At the rev-vdW-DF2 level, the (010) surface of Ge1 Si1 Ti1 (No. 43) (8.6 Å film) (remark: doubtful: it includes the strain energy of another functional's geometry) shows an E_surf of 1.9 J/m2.
At the PET-OMat-S (machine-learned potential) level, the (010) surface of hafnium molybdenum phosphide (HfMoP2) (No. 44) (5.1 Å film) shows an E_surf of 2.1 J/m2.
According to r2SCAN+rVV10, the (100) surface of Nb3B2 (P4/mbm) (12.4 Å film) (remark: doubtful: it includes the strain energy of another functional's geometry) has an E_surf of 3.5 J/m2.
At the PBEsol level, the (110) surface of SrH2 (Fm-3m) (10.4 Å film) (remark: doubtful: it includes the strain energy of another functional's geometry) shows an E_surf of 0.5 J/m2.
At the CHGNet 0.3.0 (machine-learned potential) level, the (11-20) surface of LiNbO3-type LiTaO3 (7.6 Å film) shows an E_surf of 1.0 J/m2.
At the PBEsol level, the (010) surface of Ta-Nb-Ru compound TaNb3Ru4 (No. 65) (5.9 Å film) shows an E_surf of 3.3 J/m2.
According to PBE, the (001) surface of manganese sulfide (MnS2) (No. 205) (8.3 Å film) has an E_surf of 0.8 J/m2.
Experiment gives Fe (Im-3m) a mean surface energy of 2 J/m² (rounded value). According to LDA, the (0001) surface of hcp Fe (No. 194) (7.7 Å film) (remark: doubtful) has an E_surf of 3.7 J/m2.
According to PBE, the (100) surface of indium gallium aluminum antimonide (In2GaAl2Sb5) (No. 44) (6.8 Å film) has an E_surf of 0.5 J/m2.
According to PBE, the (010) surface of Al2 As1 Ga1 P2 (No. 44) (17.6 Å film) has an E_surf of 0.9 J/m2.
According to r²SCAN, the (010) surface of Hf-Nb-Al compound HfNbAl6 (No. 12) (5.8 Å film) (remark: doubtful: it includes the strain energy of another functional's geometry) has an E_surf of 2.0 J/m2.
According to PET-OMat-S (machine-learned potential), the (100) surface of Ge1 Si1 W1 (No. 107) (8.2 Å film) has an E_surf of 2.2 J/m2.
At the PET-OMAD-S (machine-learned potential) level, the (11-20) surface of As1 Ga2 N1 (No. 156) (7.3 Å film) shows an E_surf of 0.1 J/m2.
At the PBE level, the (11-20) surface of CuPt-ordered In2PAs (R3m) (8.5 Å film) (remark: doubtful: it includes the strain energy of another functional's geometry) shows an E_surf of 0.5 J/m2.
According to PET-OMat-S (machine-learned potential), the (111) surface of Ca-Cd compound CaCd3 (No. 221) (13.2 Å film) has an E_surf of 0.4 J/m2.
At the PET-OMat-S (machine-learned potential) level, the (11-20) surface of Br1 P1 Sb1 Tl1 (No. 160) (6.0 Å film) shows an E_surf of 0.2 J/m2.